DFT results

With LDA, we obtain for Zn3GeO4 (R3m, rhombohedral) (remark: doubtful: it includes the strain energy of another functional's geometry) a formation energy of -1.51 eV/atom.